DFT results

[DFT (PBEsol)] AlCrRh4Ga2 (P4/mmm): longitudinal sound velocity v_l (polycrystalline) = 5.803 km s⁻¹, v_t (polycrystal) = 2.964 km s⁻¹, Debye temperature from elastic constants = 417.3 K
[DFT-LDA] α-CF4, at a pressure of 2 GPa: calculated min. direct gap = 9.496 eV
[HSE06 hybrid DFT] BaCu4P2 (R-3m), -1% (0001) biaxial strain: calculated VBM–CBM gap = 0.00 eV
[HSE06+D3(BJ)] C6H6 (Pbca), +2.25% biaxial strain in the (010) plane: CBM effective mass = 2.43 m₀